First-principles data

Within HSE06-D3(BJ)//r2SCAN+rVV10, the reaction O-SiI3* + NH3 → O-SiI2(NH2)* + HI (co-reactant's ligand exchange; following O-H* + SiI4 → O-SiI3* + HI; the grafted Si is bonded to one O of the surface) on α-cristobalite SiO2(101) surface with 4.9 single silanol groups/nm² (computational cell spanning 1.63 nm^2) is found to have a calculated gap between the highest occupied and lowest unoccupied levels of the unreacted thin slab (surface states included) of 4.74 eV, a highest occupied orbital energy E_HOMO of the unreacted slab (vacuum level at zero) of -7.37 eV, a vacuum-aligned lowest empty level of the slab before the surface reaction of -2.63 eV, a calculated final-state band gap Eg of the thin slab (with surface states, without any gas-phase product) of 5.55 eV, a highest occupied level of the slab relative to the vacuum level after the reaction and removal of any gaseous product of -7.36 eV and a vacuum-referenced LUMO level of the slab after the step and desorption of any gaseous product of -1.82 eV.